Simulation summary

| compound | case | functional | remark | result |
|---|---|---|---|---|
| an N dangling bond (backed by two Si) near the interface of Si3N4 on the polar faces of GaN | 3.3 Å into the amorphous Si3N4 from interface 2, the N face, (000-1), of GaN against Si3N4, total charge 0, reaction: N-H → bare N + H on a nearby anion | HSE06 + transition-state theory with a kT/h prefactor | one path at one site in one model; not checked against measurements | log10 of the zero-point-corrected reverse rate per second (at 125 °C) 8.9; log10 of the zero-point-corrected reverse rate per second (at 400 °C) 10.8 |
| gas-phase dissociation Ru(allyl)2(CO)2⁺ → Ru(allyl)2(CO) + CO⁺ | - | ωB97M-V//ωB97X-D3(BJ) | not checked against measurements | dissociation energy at 0 K 8.21 eV |
| single gas-phase pair of neutral Sc and Ta atoms | lowest electronic state found, head-on collision, by centre-of-mass energy | scalar-relativistic CCSD(T) | not checked against measurements; lacks spin-orbit coupling, which matters here; less sure, as one determinant describes the pair poorly | distance of closest approach (at 1 eV) 1.816 Å |
| single indium atom substituted into the rhodium lattice 2.2 Å beneath the (111) face | - | rev-vdW-DF2 | - | height of In above the clean surface's top atoms -2.11 Å; displacement of In from the lattice site 0.05 Å; distance from In to the nearest Rh 2.72 Å; Bader charge of In 0.78 e; largest displacement of a host atom 0.10 Å |